First-principles data

With r²SCAN with semicore states, we obtain for a Ga atom (bonded to 5 O at 1.89 to 1.97 Å) in amorphous In-Ga oxide (In:Ga = 1:5) (defect-free, quenched sample 4) (remark: such values missed their lab check; a learned potential made the glass) a ⁷¹Ga NMR quadrupolar coupling parameter C_Q of 20.9 MHz.